According to LAK on r2SCAN geometries, an In atom (with a share of the trapped electrons; neighbours O at 2.21, 2.25, 2.26 and 2.28 Å; nearest metal In at 2.83 Å; 1.59 Å from the defect) at an O vacancy holding one H (charge -1; as H on metal; the missing O was bonded to 3 In and 1 Ga; nearest metals In at 1.6 Å, In at 1.8 Å, In at 2.2 Å, Zn at 3.5 Å and Ga at 3.6 Å) in InGaZnO4 in the amorphous state (remark: such values missed their lab check, which had only other elements; a learned potential made the glass; metals trap two of the electrons, and in HSE06 such forms are almost never as stable as charge +1) has a ¹¹⁵In C_Q of -219 MHz and an electric-field-gradient (EFG) asymmetry η of 0.42.